Computed values

Calculations on CdPb$_{2}$S$_{2}$Se (space group No. 164) with LAK yield a calculated smallest direct gap of 1.472 eV. With DFT-LDA, we obtain for W$_{2}$SeTe$_{3}$ (space group No. 164) (remark: doubtful) an electron effective mass of 0.55 m_e. With r²SCAN, we obtain for KCd4P3 (space group R-3m) a lowest optical phonon at the zone centre (negative if imaginary) of 41.43 cm⁻¹. With GGA-PBEsol, we obtain for NbTaAsP (space group No. 44) (-2.4% (100) biaxial strain) a lattice constant a of 3.418 Å, a lattice constant b of 3.323 Å, a lattice constant c of 11.17 Å, a density of 9.945 g/cm³, a mean distance to the nearest neighbour of 2.524 Å and a shortest distance from Nb to its first shell of neighbours of 2.501 Å. With GGA-PBE, we obtain for In$_{2}$IrMn (space group No. 225) (at a pressure of 3 GPa) a volume of 17.2 Å³/atom. With r²SCAN, we obtain for AlIn$_{2}$AsSb$_{2}$ (space group No. 44) a volume of 30.7 Å³/atom. Calculations on monoclinic Pb4SeSTe2 (space group P2/m, #10) with MACE-MPA-0 (machine-learned potential) yield a volume of 32.0 Å³/atom. With HSE06@PBE, we obtain for Ga$_{3}$In$_{4}$BN$_{8}$ (space group No. 6) a calculated smallest direct gap of 1.318 eV. With LDA (VWN), we obtain for Ti (space group Im-3m) a density of states within about 0.2 eV of the Fermi level of 2.292 states/eV per atom and a mean Fermi velocity of 2.966 10⁵ m/s. With GGA-PBEsol, we obtain for Tl$_{3}$GeF$_{7}$ (space group No. 127) an electron effective mass of 0.50 m_e. Calculations on Sn$_{2}$GeSiO$_{8}$ (space group No. 10) (-3% (001) biaxial strain) with GGA-PBEsol yield a longest distance from Ge to its first shell of neighbours of 1.898 Å and a strain normal to the (001) plane of 3.526 %. With GGA-PBE, we obtain for LiBi2NbO6 (space group Pm) (+1% biaxial strain in the (010) plane) a calculated band gap of 2.53 eV. Calculations on PtTi$_{2}$S$_{2}$Se$_{4}$ (space group No. 156) (fixed Sn$_{2}$PtS$_{2}$Se$_{4}$ cell) with rev-vdW-DF2 yield a mean distance to the nearest neighbour of 2.549 Å and a mean distance from the Ti site to its 6 nearest neighbours of 2.593 Å. Calculations on ReMnTl$_{3}$O$_{8}$ (space group No. 8) with PBE+U yield a formation energy of -1.55 eV/atom. With HSE06@PBE, we obtain for AgBa$_{2}$Sb (space group No. 225) (+0.5% (110) biaxial strain) a calculated smallest direct gap of 0.943 eV. Calculations on TiGeSiO$_{6}$ (space group No. 3) (under uniaxial strain of -1.2% in the [001] direction) with rigid-ion Morse (force field) yield a volume of 16.6 Å³/atom.